{"compound": "PtCo4Fe4", "space_group": "Imm2", "method": "DFT-HSE06", "calculated band gap [eV]": 0.00}
{"compound": "Mo4Ni3", "space_group": "Cmmm", "system": "Cr substituting for Mo (15-fold site), 1 in 16", "method": "DFT-r2SCAN", "substitution energy [eV]": 0.15}
{"compound": "CrTa3Se8", "space_group": "P-6m2", "system": "neutral Se vacancy defect (VSe) (site 4 of 4), 36 atoms per supercell", "method": "rVV10", "remark": "not the ground state", "density of states within about 0.4 eV of the Fermi level [states/eV per atom]": 0.598, "spin polarisation near the Fermi level [%]": 15.15, "net spin moment of the cell [μB]": 6.179, "largest spin moment on one atom [μB]": 2.301}
{"compound": "Ni5Si3", "space_group": "P63/mcm", "system": "V substituting for Ni (8-fold site), 1 in 20", "method": "DFT-r2SCAN", "lattice constant a [Å]": 6.663, "lattice constant c [Å]": 4.710, "mean distance from the doped site to its 8 nearest neighbours [Å]": 2.400, "change in volume per atom [%]": 1.827}
{"compound": "Al2Ag2La", "space_group": "I4/mmm", "system": "(100)-oriented surface, slab thickness = 9.0 Å", "method": "DFT-r2SCAN", "density of states within about 0.2 eV of the Fermi level [states/eV per atom]": 0.659}
{"compound": "Ti2ZrBa3O9", "space_group": "Amm2", "method": "DFT-HSE06", "calculated widest gap near the Fermi level [eV]": 4.175, "calculated gap between filled and empty levels [eV]": 4.175}
{"compound": "willemite-type Zn2GeO4", "method": "r2SCAN+D3(BJ)", "highest zone-centre vibration of the computed cell [cm⁻¹]": 804.5}
{"compound": "GeTe", "system": "substitutional As impurity at the Te site (AsTe) (2-fold site) in a sheet, site fraction 1/16", "method": "rev-vdW-DF2", "remark": "doubtful: it includes the strain energy of another functional's geometry", "substitution energy [eV]": 0.78}